Simulation summary

At the r2SCAN+U level, CuMgMn4O8 (P1, #1) shows a bulk modulus divided by modulus of rigidity of 2.94, a longitudinal sound velocity of 6.90 km s⁻¹, a v_t of 3.34 km s⁻¹, a mean sound speed of 3.75 km s⁻¹, a T_Debye of 505 K and a lower limit of lattice thermal conductivity of 1.5 W/(m K).
According to r2SCAN, HfMo2 (I4/mmm) has a mean Bader basin volume V_Bader of Hf of 14.8 Å^3 and a mean Bader basin volume V_Bader of Mo of 18.5 Å^3.
At the r2SCAN level, V2Mo4Ga3C3 (C2/c, #15) shows a V 3d partial density of states at the Fermi level per eV per V atom of 1.19, a Mo 4d partial density of states at the Fermi level per eV per Mo atom of 1.00, a Ga 4s partial density of states at the Fermi level per eV per Ga atom of 0.041, a Ga 4p partial density of states at the Fermi level per eV per Ga atom of 0.14 and a C 2p partial density of states at the Fermi level per eV per C atom of 0.070.
At the r2SCAN+rVV10 shifted to the HSE06 gap level, C24H34N4O6 (P-1, #2) shows a n_∞ of 1.70, an ε_∞ of 2.90, a refractive index at a wavelength of 589 nm of 1.74, a double refraction at long wavelengths of 0.316, a birefringence at 589 nm of 0.359 and an Abbe no. of 28.